Simulation summary

compound & space group & theory & result \\
\hline
SnAlNb₆ & Amm2 & r2SCAN & elastic constant C44 74.0 GPa; elastic constant C55 44.1 GPa; elastic constant C66 83.0 GPa \\
C18H24CdN10O6 & P-1 & r²SCAN+rVV10 & elastic constant C45 0.2 GPa; elastic constant C46 -1.4 GPa; elastic constant C56 1.6 GPa \\
PdZn2In & P63/mmc & r2SCAN & number of 5p electrons per indium atom in filled states 2.7; occupied In 5p band center relative to the Fermi level -3.46 eV \\
C22H29BO4 & P1 & r²SCAN+rVV10 & average partial charge on carbon by Bader partitioning 0.08 e; average partial charge on hydrogen by Bader partitioning 0.03 e; average partial charge on boron by Bader partitioning 2.26 e; average partial charge on oxygen by Bader partitioning -1.27 e \\